compound; space group; case; experimental value; theory; remark; EA [eV]
WMoS4; Cm; sheet, 2 layers; -; LDA; doubtful; 4.42
monoclinic ordered Sb₂Se₁.₅Te₁.₅; Pm; two-dimensional (2D) nanosheet, 1 layer thick; -; HSE06@PBE; doubtful; 3.96
(100)-oriented tetragonal ordered SrZr₀.₅Ti₀.₅O₃ surface; I4/m; film thickness 11.2 Å; -; PBE; -; 3.21
(010)-oriented monoclinic VTaO₅ surface; P2₁/m; film thickness 3.7 Å; -; r²SCAN+rVV10; -; 4.95
(110)-oriented half-Heusler SnAuSc surface; F4̄3m; film thickness 4.6 Å; -; PBE; -; 3.75
(100)-oriented tetragonal NbVO₄ surface; I4̄m2; film thickness 7.7 Å; -; LDA+U; -; 4.99
monoclinic ordered GeS₀.₅Se₀.₅; P2₁/m; two-dimensional (2D) nanosheet, 1 layer thick; -; WC; doubtful; 3.73
stishovite (silica); P4₂/mnm; (100) surface, film thickness 6.4 Å; SiO2 (phase not stated): electron affinity 0.9 eV; PBE; -; 4.17
(100)-oriented tetragonal ordered In₀.₈Ga₀.₂P₀.₂As₀.₈ surface; I4̄m2; film thickness 4.2 Å; -; AM05; -; 3.63
monoclinic ZrHf₂S₆; C2/m; two-dimensional (2D) nanosheet, 2-layer slab; -; PBE+D3(BJ); -; 5.28
MgZnSe2; P3m1; (11-20) surface, 8.2 Å film; -; PBE; -; 3.57
(112̄0)-oriented trigonal TiTl₂F₆ surface; P3̄m1; film thickness 8.8 Å; -; PBEsol+U; -; 3.60
(112̄0)-oriented rhombohedral AlZnScO₄ surface; R3m; film thickness 8.0 Å; -; revPBE; -; 2.24
Sc3Al2N5; I4/mmm; (110) surface, 6.5 Å film; -; optB88-vdW; -; 2.60
(112̄0)-oriented rhombohedral Ba₂OS surface; R3̄m; film thickness 6.2 Å; -; PBE+D3(BJ); -; 1.24
(112̄0)-oriented rhombohedral ordered Ga₀.₅Al₀.₅Sb surface; R3m; film thickness 13.2 Å; -; PBEsol; -; 4.07
HfO2; P42/nmc; (100) surface, 7.1 Å film; HfO2 (phase not stated): electron affinity 2.5 eV; LAK; -; 1.82
Li2MnO2; P-3m1; (0001) surface, 10.5 Å film; -; PBEsol+U; -; 0.57
(100)-oriented orthorhombic Si₂CN₄ surface; Aea2; film thickness 8.3 Å; -; LDA; -; 3.29
(112̄0)-oriented rhombohedral ordered Cd₀.₅Zn₀.₅O surface; R3m; film thickness 10.0 Å; -; PBEsol; -; 4.97
HfTe5; -; S substituting for Te (next to 2 Hf and 1 Te) in a sheet, 3.33% S; -; HSE06; doubtful: the k-points may have missed a band edge, or a crossing of bands; 4.34
(100)-oriented monoclinic magnesium metasilicate surface; C2/m; film thickness 18.8 Å; -; HSE06@PBE; -; 2.85
(112̄0)-oriented hexagonal Al₂BaP₂ surface; P6₃/mmc; film thickness 4.0 Å; -; BLYP; -; 1.41
tin diselenide; -; two-dimensional (2D) nanosheet; -; HSE03; -; 5.22
ordered GaAs₀.₅Sb₀.₅; -; (112̄0) surface slab, around 8 Å thick, {110} surface in the parent cubic setting, substitutional N on the outermost As sites; -; PBEsol; -; 4.35
(010)-oriented M'-lutetium tantalate surface; -; film thickness 16.2 Å; -; PBE; -; 3.45
rock-salt NaCl; Fm-3m; (110) surface, 9.9 Å film; NaCl (Fm-3m): electron affinity 0.5 eV (single crystal, from Ag vacuum threshold minus Ag contact barrier, internal photoemission threshold); PBE+D4; -; 1.96
monoclinic BiSb₃STe₅; Cm; two-dimensional (2D) nanosheet, 2-layer slab; -; PBE+D3(BJ); doubtful; 4.08
(100)-oriented orthorhombic Cu₂SrO₃ surface; Cmmm; film thickness 3.9 Å; -; PBEsol; -; 4.51
(112̄0)-oriented hexagonal AgBaAs surface; P6₃/mmc; film thickness 9.0 Å; -; LDA; -; 3.18
(112̄0)-oriented trigonal ordered InP₀.₅Sb₀.₅ surface; P3m1; film thickness 8.9 Å; -; LDA; -; 4.27
monoclinic ordered Cd₀.₅Zn₀.₅Cl₂; P2/m; two-dimensional (2D) nanosheet, 1 layer thick; -; PBE; -; 3.74